Simulation summary

crystal	system	functional	remark	areal density of contacts from the film's Sc to the electrode's Cu [per nm²]	shortest length of contacts from the film's Sc to the electrode's Cu [Å]	mean length of contacts from the film's Sc to the electrode's Cu [Å]	areal density of contacts from the film's Al to the electrode's Cu [per nm²]	shortest length of contacts from the film's Al to the electrode's Cu [Å]	mean length of contacts from the film's Al to the electrode's Cu [Å]
Cu(111)/w-Al0.75Sc0.25N(0001)/Cu(111) capacitor in short circuit	8 cation planes thick, ordered alloy with zigzag chains of the rarer cation, fcc Cu strained to fit the film, abrupt single-domain model, at the interface that the polarization points toward	r2SCAN+rVV10	not checked against measurements	19.5	2.60	3.21	16.7	2.64	2.68